Calculations on Tl2MnNp2S6 (#12) with r2SCAN+rVV10 yield a formation energy from the elements of -1.3 eV atom⁻¹. With r2SCAN+rVV10, we obtain for K4Ce3ScS8 (#166) a m_n* parallel to the (001) plane of 0.76 m_0 and an electron effective mass along [001] of 1.2 m_0.